Simulation summary

NaAlH<sub>4</sub> (sodium aluminum hydride) (Cmcm, orthorhombic) was studied in r2SCAN shifted to the HSE06 gap, where its RI (long-wavelength limit) equals 1.62, its ε<sub>inf</sub> equals 2.61, its index of refraction n for 589 nm light equals 1.65, its long-wavelength Δn equals 0.032, its birefringence (λ = 589 nm) equals 0.035 and its V<sub>d</sub> equals 28.